{"compound": "aqueous conversion of [Fe(C2H7NO)(H2O)4]²⁺ (octahedral, quintet, ligand bound by 1 alcohol OH and 1 amine N, protonated at coordinated alcohol O) to [Fe(C2H7NO)(H2O)5]²⁺ (octahedral, quintet, ligand bound by 1 amine N, protonated at alcohol O)", "system": "balanced by liquid water; ligand, in any protonation state: ethanolamine", "method": "ωB97M-V/SMD//B3LYP-D4 with 12 explicit outer waters and a learned potential's vibrations", "remark": "not checked against measurements; unsure by about 10 kJ/mol", "Gibbs energy change under standard-state conditions at 25 °C [kJ mol⁻¹]": 12.0}
{"compound": "aqueous conversion of [TiF(OH)4]⁻ (trigonal bipyramidal, singlet) to [TiOF(OH)2(H2O)]⁻ (trigonal bipyramidal, singlet)", "system": "reaction balanced with liquid water", "method": "ωB97M-V/SMD//B3LYP-D4 with no outer waters", "remark": "not checked against measurements", "Gibbs energy change under standard-state conditions at 25 °C [kJ mol⁻¹]": 9.6}
{"compound": "aqueous conversion of [Ta(CHO2)(OH)4(H2O)] (distorted octahedral, singlet, ligand bound by 1 carboxyl O) to [Ta(CHO2)(OH)4] (octahedral, singlet, ligand bound by 2 carboxyl O)", "system": "balanced by liquid water; ligand, in any protonation state: formate", "method": "LC-ωPBE-D3(BJ)/SMD//B3LYP-D4 with no outer waters", "remark": "not checked against measurements", "Gibbs energy change under standard-state conditions at 25 °C [kJ mol⁻¹]": 11.8}
{"compound": "the aqueous conversion of [TeCl3(OH)(H2O)] (distorted square pyramidal, singlet) to [TeCl3(OH)(H2O)2] (octahedral, singlet)", "system": "balanced by liquid water", "method": "ωB97M-V/SMD//B3LYP-D4 with no outer waters", "remark": "not checked against measurements", "Gibbs energy change under standard-state conditions at 25 °C [kJ mol⁻¹]": 12.0}
{"compound": "aqueous conversion of [As(C2H4NO2)(OH)5]⁻ (octahedral, singlet, ligand bound by 1 amine N) to [AsO2(C2H4NO2)(OH)]⁻ (tetrahedral, singlet, ligand bound by 1 amine N)", "system": "balanced by liquid water; ligand, in any protonation state: glycinate", "method": "PBE0-D3(BJ)/SMD//B3LYP-D4 with no outer waters", "remark": "not checked against measurements", "Gibbs energy change under standard-state conditions at 25 °C [kJ mol⁻¹]": -10.2}
{"compound": "aqueous conversion of [Zn(C2H3O2)(H2O)5]⁺ (octahedral, singlet, ligand bound by 1 carboxyl O) to [Zn(C2H3O2)(H2O)3]⁺ (trigonal bipyramidal, singlet, ligand bound by 2 carboxyl O)", "system": "balanced by liquid water; ligand, in any protonation state: acetate", "method": "r2SCAN-D4/SMD//B3LYP-D4 with no outer waters", "remark": "not checked against measurements", "Gibbs energy change under standard-state conditions at 25 °C [kJ mol⁻¹]": 15.0}
{"compound": "aqueous conversion of [In(HO2)3(H2O)3] (octahedral, singlet, ligand bound by 3 O, protonated at O ×3) to [In(HO2)3(H2O)4] (pentagonal bipyramidal, singlet, ligand bound by 3 O, protonated at O ×3)", "system": "balanced by liquid water; ligand, in any protonation state: peroxide", "method": "r2SCAN-D4/SMD//B3LYP-D4 with no outer waters", "remark": "not checked against measurements", "Gibbs energy change under standard-state conditions at 25 °C [kJ mol⁻¹]": 17.8}
{"compound": "aqueous conversion of [Mn(C2H3N3)(H2O)5]²⁺ (octahedral, sextet, ligand bound by 1 ring N, protonated at ring N) to [Mn(C2H3N3)(H2O)6]²⁺ (pentagonal bipyramidal, sextet, ligand bound by 1 ring N, protonated at ring N)", "system": "balanced by liquid water; ligand, in any protonation state: 1,2,4-triazole", "method": "r2SCAN-D4/SMD//B3LYP-D4 with no outer waters", "remark": "not checked against measurements", "Gibbs energy change under standard-state conditions at 25 °C [kJ mol⁻¹]": 20.7}
{"compound": "aqueous conversion of [Cu(C4H2O4)(H2O)3] (square pyramidal, doublet, ligand bound by 2 carboxyl O) to [Cu(C4H2O4)(H2O)5] (octahedral, doublet, ligand bound by 1 carboxyl O)", "system": "balanced by liquid water; ligand, in any protonation state: maleate", "method": "r2SCAN-D4/SMD//B3LYP-D4 with no outer waters", "remark": "not checked against measurements", "Gibbs energy change under standard-state conditions at 25 °C [kJ mol⁻¹]": 16.4}
{"compound": "aqueous conversion of [Ru(OH)3(H2O)3]⁺ (octahedral, triplet) to [Ru(OH)3(H2O)2]⁺ (trigonal bipyramidal, singlet)", "system": "reaction balanced with liquid water", "method": "ωB97M-V/SMD//B3LYP-D4 with no outer waters", "remark": "not checked against measurements", "Gibbs energy change under standard-state conditions at 25 °C [kJ mol⁻¹]": -13.7}
{"compound": "aqueous conversion of [Cu(C4H5NO4)(H2O)3] (octahedral, doublet, ligand bound by 1 amine N and 2 carboxyl O) to [Cu(C4H5NO4)(H2O)] (square planar, doublet, ligand bound by 1 amine N and 2 carboxyl O)", "system": "balanced by liquid water; ligand, in any protonation state: iminodiacetate", "method": "PBE0-D3(BJ)/SMD//B3LYP-D4 with no outer waters", "remark": "not checked against measurements", "Gibbs energy change under standard-state conditions at 25 °C [kJ mol⁻¹]": -4.1}
{"compound": "aqueous conversion of [Ru(OH)3(H2O)3]⁺ (octahedral, triplet) to [Ru(OH)3(H2O)3]⁺ (octahedral, singlet)", "method": "LC-ωPBE-D3(BJ)/SMD//B3LYP-D4 with no outer waters", "remark": "not checked against measurements", "Gibbs energy change under standard-state conditions at 25 °C [kJ mol⁻¹]": 20.7}
{"compound": "aqueous conversion of [Hf(C5H7O2)(OH)(H2O)4]²⁺ (pentagonal bipyramidal, singlet, ligand bound by 2 carbonyl O) to [Hf(C5H7O2)(OH)(H2O)5]²⁺ (dodecahedral, singlet, ligand bound by 2 carbonyl O)", "system": "balanced by liquid water; ligand, in any protonation state: acetylacetonate", "method": "LC-ωPBE-D3(BJ)/SMD//B3LYP-D4 with no outer waters", "remark": "not checked against measurements", "Gibbs energy change under standard-state conditions at 25 °C [kJ mol⁻¹]": 18.1}
{"compound": "aqueous conversion of [Hg(C3H4N2)(H2O)5]²⁺ (distorted octahedral, singlet, ligand bound by 1 ring N, protonated at ring N) to [Hg(C3H4N2)(H2O)3]²⁺ (seesaw, singlet, ligand bound by 1 ring N, protonated at ring N)", "system": "balanced by liquid water; ligand, in any protonation state: imidazole", "method": "r2SCAN-D4/SMD//B3LYP-D4 with no outer waters", "remark": "not checked against measurements", "Gibbs energy change under standard-state conditions at 25 °C [kJ mol⁻¹]": 0.5}
{"compound": "aqueous conversion of [ZrF3(OH)(H2O)4] (dodecahedral, singlet) to [ZrF3(OH)(H2O)2] (octahedral, singlet)", "system": "reaction balanced with liquid water", "method": "r2SCAN-D4/SMD//B3LYP-D4 with no outer waters", "remark": "not checked against measurements", "Gibbs energy change under standard-state conditions at 25 °C [kJ mol⁻¹]": -24.2}
{"compound": "aqueous-phase transformation of octahedral [ZnI(H₂O)₅]⁺ (S = 0) into trigonal bipyramidal [ZnI(H₂O)₄]⁺ (S = 0)", "system": "reaction balanced with liquid water", "method": "PBE0-D3(BJ)/SMD//B3LYP-D4 with no outer waters", "remark": "not checked against measurements", "Gibbs energy change under standard-state conditions at 25 °C [kJ mol⁻¹]": -4.7}